Computed values

VWO5 in Pnma / r2SCAN+U / maximum local magnetic moment: 0.72 Bohr magnetons / μ_0M_s: 0.00 T / magnetic energy difference ΔE = E_other − E_FM (lowest-energy other order): -2.1 meV per magnetic atom
Cu7MgGe8O24 in P2/m / r²SCAN / maximum local magnetic moment: 0.68 Bohr magnetons / μ_0M_s: 0.00 T / magnetic energy difference ΔE = E_other − E_FM (lowest-energy other order): -27 meV per magnetic atom